Calculated properties

compound, symmetry, case, method, result
M'-YTaO4, P2/c, -1% (100) biaxial strain, DFT (r2SCAN), ΔE vs. the undeformed cell 2.222 meV per atom; average in-plane stress (tensile positive) -2.944 GPa
TiIrCoAl, F-43m, -, DFT (PBEsol), D(E) averaged from about 0.2 eV below to about 0.2 eV above EF 0.386 states/eV per atom; ⟨vF⟩ 3.369 10⁵ m/s; spin polarisation near the Fermi level 71.61 %; modulus of rigidity (Hill average) 96.23 GPa; E_Hill 251.8 GPa; elastic stiffness constant C11 302.6 GPa